First-principles data

According to r2SCAN, GaAlO3 (space group R-3) has an a-axis length of 4.869 Å, a unit-cell edge length c of 13.24 Å, a D_calc of 5.304 g/cm^3 and an average nearest-neighbor distance of 1.878 Å. According to r2SCAN, Al5P3As2 (space group R3m) (+2.4% biaxial strain in the (0001) plane) has an a-axis length of 4.021 Å, a unit-cell edge length c of 47.55 Å, a D_calc of 2.826 g/cm^3, an average nearest-neighbor distance of 2.401 Å, a shortest As nearest-neighbour distance of 2.457 Å and a largest As–ligand distance in the first coordination shell of 2.462 Å. According to r2SCAN, SrN3Cl (space group P21/m) has an a-axis length of 5.411 Å, a lattice constant b of 4.235 Å, a unit-cell edge length c of 7.557 Å, a D_calc of 3.226 g/cm^3, an average nearest-neighbor distance of 1.859 Å and a lattice parameter β (conventional cell) of 101.1 deg. According to r2SCAN, KTe (space group Pbam) has an a-axis length of 5.623 Å, a lattice constant b of 10.82 Å, a unit-cell edge length c of 4.740 Å, a D_calc of 3.838 g/cm^3, an average nearest-neighbor distance of 3.168 Å and a shortest Te nearest-neighbour distance of 2.851 Å. According to r2SCAN, BeZn2CdS4 (space group P-42m) has an a-axis length of 5.414 Å, a unit-cell edge length c of 5.314 Å, a D_calc of 4.056 g/cm^3 and an average nearest-neighbor distance of 2.246 Å. According to r2SCAN, 8H-zinc sulphide (at 12 GPa) has an a-axis length of 3.661 Å, a unit-cell edge length c of 23.98 Å, a D_calc of 4.653 g/cm^3, an average nearest-neighbor distance of 2.243 Å, a shortest S nearest-neighbour distance of 2.242 Å and a largest S–ligand distance in the first coordination shell of 2.247 Å. Experiment gives ZnS (8H, P63mc) at ambient pressure a = 3.82, c = 24.96 Å. Experiment gives ZnS (wurtzite, P63mc) at ambient pressure a density of 4.088 g/cm³. At the r2SCAN level, geikielite (MgTiO3) (space group R-3) shows an a-axis length of 5.054 Å, a unit-cell edge length c of 13.87 Å, a D_calc of 3.903 g/cm^3, an average nearest-neighbor distance of 1.906 Å and a Mg–neighbour distance averaged over the 6 closest atoms of 2.096 Å. Experiment gives it a = 5.054, c = 13.898 Å (geikielite, ilmenite type, 299 K, X-ray diffraction) and a density of 3.896 g/cm³ (geikielite, ilmenite type, 299 K, X-ray diffraction). At the r2SCAN level, L12 NbRu3 shows an a-axis length of 3.872 Å, a D_calc of 11.34 g/cm^3, an average nearest-neighbor distance of 2.738 Å, a shortest Ru nearest-neighbour distance of 2.738 Å and a largest Ru–ligand distance in the first coordination shell of 2.738 Å.